Computed values

With DFT-r2SCAN, we obtain for barium germanide (BaGe) (space group #63) a share of sunlight that a flat surface absorbs of 60 %, a plasmonic quality −ε1/ε2 at 555 nm of 0.00, a reflectance at 555 nm of 40 %, a transmittance of daylight through a film 10 nm thick of 33 %, a contrast of the reflectance between polarisations at 555 nm of 18 points and a ratio of the second-greatest to the greatest of the three principal plasma energies of 0.69. Calculations on the Mg-Cd compound Mg2Cd (space group #141) with DFT-r2SCAN yield a share of sunlight that a flat surface absorbs of 12 %, a plasmonic quality −ε1/ε2 at 300 nm of 4.49, a reflectance at 300 nm of 87 % and a transmittance of daylight through a film 10 nm thick of 21 %. With DFT-r2SCAN, we obtain for Zr2CSb (space group #194) a share of sunlight that a flat surface absorbs of 44 %, a plasmonic quality −ε1/ε2 at 800 nm of 0.03, a reflectance at 800 nm of 58 %, a transmittance of daylight through a film 10 nm thick of 33 %, a contrast of the reflectance between polarisations at 800 nm of 11 points and a ratio of the second-greatest to the greatest of the three principal plasma energies of 1. With DFT-r2SCAN, we obtain for the Mg-Cu-Hg compound Mg5CuHg3 (space group #193) a share of sunlight that a flat surface absorbs of 17 %, a plasmonic quality −ε1/ε2 at 300 nm of 2.20, a reflectance at 300 nm of 76 %, a transmittance of daylight through a film 10 nm thick of 20 %, a contrast of the reflectance between polarisations at 300 nm of 3 points and a ratio of the second-greatest to the greatest of the three principal plasma energies of 1. With DFT-r2SCAN, we obtain for barium aluminum silicide (BaAl3Si) (space group #107) a share of sunlight that a flat surface absorbs of 42 %, a plasmonic quality −ε1/ε2 at 250 nm of 1.41, a reflectance at 250 nm of 69 %, a transmittance of daylight through a film 10 nm thick of 16 %, a contrast of the reflectance between polarisations at 250 nm of 1 points and a ratio of the second-greatest to the greatest of the three principal plasma energies of 1. Calculations on ScRuSi (space group P-62m) with DFT-r2SCAN yield a share of sunlight that a flat surface absorbs of 46 %, a plasmonic quality −ε1/ε2 at 633 nm of 0.00, a reflectance at 633 nm of 57 %, a transmittance of daylight through a film 10 nm thick of 24 %, a contrast of the reflectance between polarisations at 633 nm of 7 points and a mean ε2 of the transitions between bands from 800 to 2500 nm of 18.2. Calculations on the Ca-Cu-Sn compound CaCu4Sn2 (space group #140) with DFT-r2SCAN yield a share of sunlight that a flat surface absorbs of 43 %, a plasmonic quality −ε1/ε2 at 800 nm of 0.00, a reflectance at 800 nm of 51 %, a transmittance of daylight through a film 10 nm thick of 22 %, a contrast of the reflectance between polarisations at 800 nm of 12 points and a ratio of the second-greatest to the greatest of the three principal plasma energies of 0.95. With DFT-r2SCAN, we obtain for magnesium zinc germanide (MgZnGe) (space group #129) a share of sunlight that a flat surface absorbs of 49 %, a plasmonic quality −ε1/ε2 at 250 nm of 1.59, a reflectance at 250 nm of 74 %, a transmittance of daylight through a film 10 nm thick of 14 %, a contrast of the reflectance between polarisations at 250 nm of 2 points and a ratio of the second-greatest to the greatest of the three principal plasma energies of 1. With DFT-r2SCAN, we obtain for the Ca-Pd-Tl compound CaPd2Tl (space group #225) a share of sunlight that a flat surface absorbs of 31 %, a plasmonic quality −ε1/ε2 at 633 nm of 0.97, a reflectance at 633 nm of 64 % and a transmittance of daylight through a film 10 nm thick of 49 %. Calculations on Li2PdSn (space group Fm-3m) with DFT-r2SCAN yield a share of sunlight that a flat surface absorbs of 27 %, a plasmonic quality −ε1/ε2 at 633 nm of 0.51, a reflectance at 633 nm of 53 %, a transmittance of daylight through a film 10 nm thick of 36 %, a contrast of the reflectance between polarisations at 633 nm of 0 points and a ratio of the second-greatest to the greatest of the three principal plasma energies of 1. Calculations on the Y-Mg-Sn compound YMgSn (space group #139) with DFT-r2SCAN yield a share of sunlight that a flat surface absorbs of 51 %, a plasmonic quality −ε1/ε2 at 800 nm of 0.00, a reflectance at 800 nm of 46 %, a transmittance of daylight through a film 10 nm thick of 28 %, a contrast of the reflectance between polarisations at 800 nm of 14 points and a ratio of the second-greatest to the greatest of the three principal plasma energies of 1. With DFT-r2SCAN, we obtain for strontium gold silicide (SrAuSi3) (space group #107) a share of sunlight that a flat surface absorbs of 44 %, a plasmonic quality −ε1/ε2 at 300 nm of 0.43, a reflectance at 300 nm of 57 % and a transmittance of daylight through a film 10 nm thick of 20 %.